Calculated properties

Task: estimate the rev-vdW-DF2 result for MoO₂Br₂* dissociation to MoOBr₂* + O* on NH/Mo(110) with 7.1 NH species/nm² (1.12 nm² cell) (remark: this method missed its lab check on clean surfaces' barriers; the layer has a lower arrangement that the search missed; the layer rearranges into a higher form than its reference, and a lower one may exist; the search may have missed a lower arrangement of the layer).
Answer: transition-state level on the energy profile, with the gas-phase reactant as zero -4.37 eV and transition-state destabilisation relative to the clean surface, both energies referenced to the gas (positive = less stable) 0.71 eV

Q: What does r²SCAN+rVV10//rev-vdW-DF2 give for RhF₆* → RhF₅* + F* on Rh(111) (remark: the same calculation in rev-vdW-DF2 missed its lab check; the slab's lower magnetic state isn't used)?
A: The transition-state level on the energy profile, with the gas-phase reactant as zero is -4.65 eV.

Q: What does optB88-vdW//rev-vdW-DF2 give for the reaction Cu(acac)2* → Cu(acac)* + acac* on Al-terminated θ-CuAl2(001) precovered with 2.7 CH3CH(CH2)CH3 per nm² (1.83 nm² cell, acac: acetylacetonate) (remark: the same calculation in rev-vdW-DF2 missed its lab check on clean surfaces' barriers; the surface itself rearranges; the layer rearranges into a higher form than its reference, and a lower one may exist; the search may have missed a lower arrangement of the layer)?
A: The transition-state level on the energy profile, with the gas-phase reactant as zero is -4.58 eV.

Task: estimate the r²SCAN+rVV10//rev-vdW-DF2 result for the reaction Ru(acac)2(CO)2* → Ru(CH3C(O)CC(CH3)O)(acac)(CO)2* + H* on Al-terminated RuAl(100) precovered with 1.9 acac per nm² (1.61 nm² cell, acac: acetylacetonate) (remark: the same calculation in rev-vdW-DF2 missed its lab check on clean surfaces' barriers; the barrier may be too high, as the path starts above the reactants' lowest state; any barrier to entering the layer is left out).
Answer: transition-state level on the energy profile, with the gas-phase reactant as zero -2.38 eV

Q: What does r²SCAN+rVV10//rev-vdW-DF2 give for the reaction Ru(acac)3* → Ru(acac)2* + acac* on Ru(0001) precovered with 0.6 acac per nm² (1.59 nm² cell, acac: acetylacetonate) (remark: the same calculation in rev-vdW-DF2 missed its lab check on clean surfaces' barriers; the barrier may be too high, as the path starts above the reactants' lowest state; any barrier to entering the layer is left out; DFT didn't follow the whole path)?
A: The transition-state level on the energy profile, with the gas-phase reactant as zero is -2.54 eV.

Q: What does optB88-vdW//rev-vdW-DF2 give for Al(Me-amd)I2* → AlI₂* + Me-amd* on Al/Ir-terminated IrAl(110) (Me-amd: N,N'-dimethylacetamidinate) (remark: the same calculation in rev-vdW-DF2 missed its lab check; the top lies below the separated reactants or products)?
A: The transition-state level on the energy profile, with the gas-phase reactant as zero is -2.31 eV.

Task: estimate the RPBE//rev-vdW-DF2 result for the reaction Mo(PF3)6* → Mo(PF3)5* + PF3* on Si-terminated hexagonal MoSi2(10-11).
Answer: transition-state level on the energy profile, with the gas-phase reactant as zero 1.82 eV

Q: What does rev-vdW-DF2 give for the reaction Ir(MeCp)(chd)* → Ir(cyclo[C(CH2)CHCHCHCH])(chd)* + H* on Ir(111) precovered with 7.4 O per nm² (1.61 nm² cell, chd: 1,3-cyclohexadiene) (remark: this method missed its lab check on clean surfaces' barriers; the barrier may be too high, as the path starts above the reactants' lowest state; any barrier to entering the layer is left out)?
A: The transition-state level on the energy profile, with the gas-phase reactant as zero is 0.04 eV.